Computed values

Task: estimate the DFT (r2SCAN) result for intermetallic YCu2In5 in Immm.
Answer: stiffness coefficient c11 112 GPa, stiffness coefficient c12 47.7 GPa, stiffness coefficient c13 46.6 GPa, stiffness coefficient c22 129 GPa, stiffness coefficient c23 69.1 GPa and stiffness coefficient c33 95.1 GPa

Task: estimate the DFT (r2SCAN) result for M'-type lutetium tantalate.
Answer: stiffness coefficient c11 335 GPa, stiffness coefficient c12 76.4 GPa, stiffness coefficient c13 127 GPa, stiffness coefficient c22 132 GPa, stiffness coefficient c23 79.2 GPa and stiffness coefficient c33 343 GPa

Task: estimate the DFT (r2SCAN) result for Ba5HfN4F2 in Amm2.
Answer: stiffness coefficient c44 15.4 GPa, stiffness coefficient c55 18.4 GPa and stiffness coefficient c66 19.9 GPa

Q: What does DFT (r2SCAN) give for thallium copper sulfide (TlCu3S2) in C2/m?
A: The stiffness coefficient c46 is 5.5 GPa.

Q: What does r²SCAN+rVV10 give for KTlPb2Cl6 in R3?
A: The stiffness coefficient c15 is -0.5 GPa.

Q: What does DFT (r2SCAN) give for praseodymium tantalum oxide (Pr3TaO7) in Cmcm?
A: The stiffness coefficient c44 is 68.9 GPa, the stiffness coefficient c55 is 103 GPa and the stiffness coefficient c66 is 75.4 GPa.

Q: What does DFT (r2SCAN) give for intermetallic LaPt4Zn in Cmmm?
A: The stiffness coefficient c44 is 29.1 GPa, the stiffness coefficient c55 is 93.1 GPa and the stiffness coefficient c66 is 39.6 GPa.

Task: estimate the DFT (r2SCAN) result for lanthanum indium silicide (La12InSi6) in Im-3.
Answer: stiffness coefficient c11 75.5 GPa, stiffness coefficient c12 23.8 GPa and stiffness coefficient c44 11.1 GPa